r2SCAN meta-GGA gives a Ga dangling bond with two As and one O back-bond near the Al2O3/cation-terminated In0.5Ga0.5As(001) interface (0.5 Å into the In0.5Ga0.5As from interface 2, the lower cation-terminated (001) face of In0.5Ga0.5As against Al2O3, total charge 0, reaction: Ga-H + H2O → Ga-OH + H2) (remark: one path at one site in one model; an end point may not be fully relaxed; the path dips below its end; the products have a lower arrangement; not checked against measurements) an EFS relative to isolated neutral passivated site + H2O(g) of -0.20 eV.
r2SCAN+rVV10 gives a Si dangling bond (backed by two O and one Si) near the interface of SiO2 on Si(001) (model 2) (0.9 Å into the amorphous SiO2 from interface 1, total charge 0, reaction: Si-H + H2O → Si-OH + H2) (remark: one path at one site in one model; the products have a lower arrangement; not checked against measurements) an EFS relative to isolated neutral passivated site + H2O(g) of -0.41 eV.